Q: What does r²SCAN+rVV10 give for a t-HfO2 (110) slab in vacuum (P42/nmc, 8 cation layers) (clean slab, indexed to a 3.6 × 3.6 × 5.2 Å bulk cell) (remark: this method missed its lab check; it may have no barrier to the lower form; only metastable)?
A: The cation interlayer relaxation Δd_7,8 vs. bulk (counted from the higher-E_vac surface) is 4.9 %.